formula & space group & functional & remark & result \\
\hline
Ag2BaGeS4 & I-42m, #121 & HSE06 + spin-orbit coupling & - & Seebeck coefficient S (undoped, DOS scattering, 900 K) -807 μV K⁻¹ \\
SnSr3Se4 & P4/mmm, #123 & r²SCAN + spin-orbit coupling & The undoped crystal's own electrons and holes change the coefficient by 10 μV/K or more up to 10¹⁸ per cm³ at 900 K, and the second set's often at heavier doping and lower temperature too. Those values hang on the gap, and on giving electrons and holes the same relaxation time. r2SCAN usually makes a gap too narrow. HSE06 gives these bands a gap of 0.96 eV & Seebeck coefficient S (undoped, DOS scattering, 600 K) 75 μV K⁻¹; Seebeck coefficient S (undoped, DOS scattering, 900 K) 53 μV K⁻¹ \\
ZrSn2Se4 & Pbam & HSE06 + spin-orbit coupling & - & Seebeck coefficient S (undoped, DOS scattering, 600 K) 468 μV K⁻¹; Seebeck coefficient S (undoped, DOS scattering, 900 K) 225 μV K⁻¹ \\
LaCa3P2N & Immm, #71 & r²SCAN + spin-orbit coupling & The undoped crystal's own electrons and holes change the coefficient by 10 μV/K or more up to 10¹⁸ per cm³ at 900 K, and the second set's often at heavier doping and lower temperature too. Those values hang on the gap, and on giving electrons and holes the same relaxation time. r2SCAN usually makes a gap too narrow. HSE06 gives these bands a gap of 1.41 eV & Seebeck coefficient S (undoped, DOS scattering, 600 K) -635 μV K⁻¹; Seebeck coefficient S (undoped, DOS scattering, 900 K) -403 μV K⁻¹ \\
Bi2CaSe4 & R-3m, #166 & HSE06 + spin-orbit coupling & - & Seebeck coefficient S (undoped, DOS scattering, 300 K) -694 μV K⁻¹; Seebeck coefficient S (undoped, DOS scattering, 600 K) -402 μV K⁻¹; Seebeck coefficient S (undoped, DOS scattering, 900 K) -283 μV K⁻¹ \\
antiperovskite SnBa3O & - & HSE06 + spin-orbit coupling & - & Seebeck coefficient S (undoped, DOS scattering, 300 K) -6 μV K⁻¹; Seebeck coefficient S (undoped, DOS scattering, 600 K) 54 μV K⁻¹; Seebeck coefficient S (undoped, DOS scattering, 900 K) 54 μV K⁻¹ \\
Ga2SiSe & I-42d, #122 & r²SCAN + spin-orbit coupling & - & Seebeck coefficient S (undoped, DOS scattering, 600 K) -779 μV K⁻¹; Seebeck coefficient S (undoped, DOS scattering, 900 K) -520 μV K⁻¹ \\
cadmium germanium diphosphide chalcopyrite & - & HSE06 + spin-orbit coupling & - & Seebeck coefficient S (undoped, DOS scattering, 900 K) -901 μV K⁻¹ \\
CuBaTeF & P4/nmm, #129 & HSE06 + spin-orbit coupling & - & Seebeck coefficient S (undoped, DOS scattering, 900 K) -773 μV K⁻¹ \\
AlBa3P3 & Cmce, #64 & HSE06 + spin-orbit coupling & - & Seebeck coefficient S (undoped, DOS scattering, 900 K) -623 μV K⁻¹ \\
NbCu3Te3S & R3m, #160 & r²SCAN + spin-orbit coupling & The undoped crystal's own electrons and holes change the coefficient by 10 μV/K or more up to 10¹⁸ per cm³ at 900 K, and the second set's often at heavier doping and lower temperature too. Those values hang on the gap, and on giving electrons and holes the same relaxation time. r2SCAN usually makes a gap too narrow. HSE06 gives these bands a gap of 1.39 eV & Seebeck coefficient S (undoped, DOS scattering, 600 K) 785 μV K⁻¹; Seebeck coefficient S (undoped, DOS scattering, 900 K) 520 μV K⁻¹ \\
InCu4Tb & F-43m, #216 & r²SCAN + spin-orbit coupling & The undoped crystal's own electrons and holes change the coefficient by 10 μV/K or more up to 10²⁰ per cm³ at 300 K, up to 10²¹ at 600 K and up to 10²¹ at 900 K, and the second set's often at heavier doping and lower temperature too. Those values hang on the overlap, and on giving electrons and holes the same relaxation time. r2SCAN can close a real gap. In the DFT code and without spin-orbit coupling, HSE06 gives these bands no gap & Seebeck coefficient S (undoped, DOS scattering, 300 K) -98 μV K⁻¹; Seebeck coefficient S (undoped, DOS scattering, 600 K) -71 μV K⁻¹; Seebeck coefficient S (undoped, DOS scattering, 900 K) -46 μV K⁻¹ \\
CoScC2 & P4/nmm, #129 & r²SCAN + spin-orbit coupling & The undoped crystal's own electrons and holes change the coefficient by 10 μV/K or more up to 10²⁰ per cm³ at 300 K, up to 10²¹ at 600 K and up to 10²¹ at 900 K, and the second set's often at heavier doping and lower temperature too. Those values, of which some even have their sign reversed, hang on the overlap, and on giving electrons and holes the same relaxation time. r2SCAN can close a real gap & Seebeck coefficient S (undoped, DOS scattering, 300 K) -7 μV K⁻¹; Seebeck coefficient S (undoped, DOS scattering, 600 K) -16 μV K⁻¹; Seebeck coefficient S (undoped, DOS scattering, 900 K) -21 μV K⁻¹ \\
Cu2SrGeS4 & P3221, #154 & r²SCAN + spin-orbit coupling & - & Seebeck coefficient S (undoped, DOS scattering, 900 K) -475 μV K⁻¹ \\
In2SiTe6 & C2/c & r²SCAN + spin-orbit coupling & The undoped crystal's own electrons and holes change the coefficient by 10 μV/K or more up to 10¹⁹ per cm³ at 900 K, and the second set's often at heavier doping and lower temperature too. Those values, of which some even have their sign reversed, hang on the gap, and on giving electrons and holes the same relaxation time. r2SCAN usually makes a gap too narrow. HSE06 gives these bands a gap of 1.22 eV & Seebeck coefficient S (undoped, DOS scattering, 600 K) -522 μV K⁻¹; Seebeck coefficient S (undoped, DOS scattering, 900 K) -338 μV K⁻¹ \\
CuBiS & P1, #1 & r²SCAN + spin-orbit coupling & The undoped crystal's own electrons and holes change the coefficient by 10 μV/K or more up to 10²¹ per cm³ at 300 K, up to 10²¹ at 600 K and up to 10²¹ at 900 K, and the second set's often at heavier doping and lower temperature too. Those values, of which some even have their sign reversed, hang on the overlap, and on giving electrons and holes the same relaxation time. r2SCAN can close a real gap. HSE06 gives these bands no gap & Seebeck coefficient S (undoped, DOS scattering, 300 K) -7 μV K⁻¹; Seebeck coefficient S (undoped, DOS scattering, 600 K) -20 μV K⁻¹; Seebeck coefficient S (undoped, DOS scattering, 900 K) -27 μV K⁻¹ \\